Simulation summary

Crystal	Symmetry	Case	Theory	Remark	Formation energy [eV]
InCrGaF6 (indium chromium gallium fluoride)	C2	neutral hydrogen interstitial, 27-atom host supercell, chemical potentials taken from the elemental phases	r2SCAN+rVV10	doubtful: it includes the strain energy of another functional's geometry	0.24
YRu2Zn2C (yttrium ruthenium zinc carbide)	P4/mmm	neutral yttrium vacancy, 24-atom host supercell, chemical potentials taken from the elemental phases	r2SCAN meta-GGA	-	4.43
WMo2Se2Te4	P-6m2	neutral hydrogen interstitial, 36-atom host supercell, chemical potentials taken from the elemental phases	r2SCAN+rVV10	-	0.65
YAgSeTe	Cmm2	neutral Se vacancy, 32-atom cell, from the pure elements	optB88-vdW	doubtful: it includes the strain energy of another functional's geometry	2.64
Cu3AsSe4	Pmn21	neutral selenium self-interstitial, 32-atom host supercell, chemical potentials taken from the elemental phases	SevenNet-l3i5 (machine-learned potential)	-	0.92
Ba2Rh intermetallic	P-3m1	neutral rhodium vacancy (site 2 of 2), barium-rich, 36 atoms/cell	HSE06 hybrid DFT	doubtful: it includes the strain energy of another functional's geometry	-0.67
Ca5TaN4F2	Amm2	neutral nitrogen self-interstitial, 36-atom host supercell, chemical potentials taken from the elemental phases	r2SCAN meta-GGA	doubtful: a missing or small moment may come from starting with too little spin, or none	-3.05
Ru2CoNi2Al3	R3m	neutral Ru vacancy (8-fold site), 32-atom cell, from the pure elements	N12	doubtful: it includes the strain energy of another functional's geometry	1.43
SnPt2S2Se4	C2/m	neutral platinum-on-selenium antisite defect (next to 3 Pt), 27-atom host supercell, chemical potentials taken from the elemental phases	MACE-MPA-0 (machine-learned potential)	doubtful: it includes the strain energy of another functional's geometry	1.93
Y4AgSeS2	P2/m	neutral silver-on-selenium antisite defect, 32-atom host supercell, chemical potentials taken from the elemental phases	MACE-MPA-0 (machine-learned potential)	-	3.32
TiVWSi6	P2	neutral Ti vacancy, 36-atom cell, from the pure elements	r2SCAN meta-GGA	-	3.47
La2CuZn4Ga3 intermetallic	P-4m2	neutral gallium vacancy (5-fold site), 30-atom host supercell, chemical potentials taken from the elemental phases	DFT (PBEsol)	-	1.95
WMo3S2Te6	Imm2	neutral tellurium vacancy (next to 3 Mo), 24-atom host supercell, chemical potentials taken from the elemental phases	r2SCAN meta-GGA	doubtful: it includes the strain energy of another functional's geometry	2.64
Zr3IrN	Cmcm	neutral B interstitial, 30-atom cell, from the pure elements	DFT (PBEsol)	-	0.18
Ca6InO8 (calcium indium oxide)	Fm-3m	neutral calcium vacancy, 30-atom host supercell, chemical potentials taken from the elemental phases	r2SCAN meta-GGA	-	9.96
MgRh6Si4	P-6m2	neutral Si-on-Rh antisite (5-fold site), 33-atom cell, from the pure elements	HSE06 hybrid DFT	doubtful: it includes the strain energy of another functional's geometry	1.55
In5Te6 (indium telluride)	C2/m	neutral tellurium vacancy (site 2 of 2), indium-rich, 33 atoms/cell	r2SCAN meta-GGA	-	0.86
HfSn4S3Se7	P3m1	neutral sulfur-on-selenium antisite defect (site 3 of 7), 45-atom host supercell, chemical potentials taken from the elemental phases	r2SCAN+D3(BJ)	-	-0.26
CoAg4Al3 intermetallic	R3m	neutral silver vacancy (site 4 of 4), 32-atom host supercell, chemical potentials taken from the elemental phases	r2SCAN meta-GGA	doubtful: it includes the strain energy of another functional's geometry	0.73
WMo2SnS8 (tungsten molybdenum tin sulfide)	P-6m2	neutral sulfur vacancy (site 3 of 4), 48-atom host supercell, chemical potentials taken from the elemental phases	r2SCAN+D3(BJ)	-	3.71
Rh2AgZn3	Cmmm	neutral Ag-on-Zn antisite (14-fold site), 24-atom cell, from the pure elements	r2SCAN meta-GGA	-	1.32
Cu4Ga3AlSe8 (copper gallium aluminum selenide)	P1	neutral selenium vacancy (site 4 of 8), 32-atom host supercell, chemical potentials taken from the elemental phases	DFT (PBEsol)	-	2.87
Ti2SbS	R3m	neutral antimony self-interstitial, 52-atom host supercell, chemical potentials taken from the elemental phases	DFT-LDA	doubtful: it includes the strain energy of another functional's geometry	4.36
InBiSe2 (indium bismuth selenide)	R3m	neutral bismuth self-interstitial, 28-atom host supercell, chemical potentials taken from the elemental phases	MACE-MPA-0 (machine-learned potential)	-	0.80
trigonal BaSi2	P-3m1	neutral silicon-on-barium antisite defect, silicon-rich, 27 atoms/cell	DFT (PBEsol)	-	1.95
Y8As3PS4	R-3m	neutral arsenic-on-sulfur antisite defect (site 2 of 2), 32-atom host supercell, chemical potentials taken from the elemental phases	DFT (PBEsol)	-	1.10
Sr3Cu2Fe2As4 (strontium copper iron arsenide)	P-3m1	neutral copper vacancy, 33-atom host supercell, chemical potentials taken from the elemental phases	r2SCAN meta-GGA	-	0.44
full-Heusler LiRhGa2	-	neutral lithium vacancy, 64-atom host supercell, chemical potentials taken from the elemental phases	r2SCAN+rVV10+SOC	doubtful	0.66
MgHf3Pd4 intermetallic	P4/mmm	neutral nitrogen interstitial, 32-atom host supercell, chemical potentials taken from the elemental phases	r2SCAN+rVV10	doubtful: it includes the strain energy of another functional's geometry	-2.10
SrBi2ZrO6 (strontium bismuth zirconium oxide)	R3	neutral bismuth-on-strontium antisite defect, 40-atom host supercell, chemical potentials taken from the elemental phases	DFT (PBEsol)	-	5.32
W4Mo3CrC8 (tungsten molybdenum chromium carbide)	Amm2	neutral molybdenum vacancy (site 3 of 3), 32-atom host supercell, chemical potentials taken from the elemental phases	HSE06 hybrid DFT	doubtful: it includes the strain energy of another functional's geometry	6.77
SrAg2Te2 (strontium silver telluride)	I4/mmm	neutral silver vacancy, 25-atom host supercell, chemical potentials taken from the elemental phases	PET-MAD-S 1.6 (machine-learned potential)	-	0.30